First-principles data

Within DD-r2SCAN, a nitrogen-on-oxygen substitution (NO) in A-La2O3 (spin state with total moment 0 μB for defect charge +7 and 1 μB for defect charge +6, metastable form of the defect at charge +7) (remark: it has rearranged away from the named sites; one charge is never the lowest (negative U); an unsure charge correction) is found to have a total mass-weighted distortion ΔQ (+7/+6) of 3.26 amu^½ Å and a ΔR_max between charge states +7 and +6 of 0.19 Å. Within rev-vdW-DF2//r2SCAN+rVV10, the etch reaction SnF4(s) + 2 HI(g) → SnF2I2(g) + 2 HF(g) of SnF4 (bulk) (space group I4/mmm) (remark: only r2SCAN+rVV10 has a lab check's verdict) is found to have an energy of the overall reaction per atom removed of 0.06 eV. Within r2SCAN on HSE06 geometries, the phosphorus-aluminum pair (PSi–AlSi) in sinoite (Si2N2O) (charge +1, spin 1/2, about C1 symmetry, nucleus: Si with 1 O at 1.62 Å and 3 N at 1.70 to 1.76 Å, 1.76 Å from the atom with the most spin) (remark: the isotropic part lacks core polarization) is found to have a Si-29 contact hyperfine constant of 23.1 MHz and an axial spin-dipolar term b of the ²⁹Si A-tensor (A∥ = a_iso + 2b) of 0.18 MHz. Within DFT (r2SCAN), PtAl2 (space group Fm-3m) (fluorite-type structure, in uniaxial strain normal to (110), lateral lattice held) (remark: past the first instability in r2SCAN) is found to have a ΔV/V_0 at 18% tensile strain of 18.0 %, a ΔV/V_0 at 21% tensile strain of 21.0 %, a ΔV/V_0 at 24% tensile strain of 24.0 % and a ΔV/V_0 at 27% tensile strain of 27.0 %.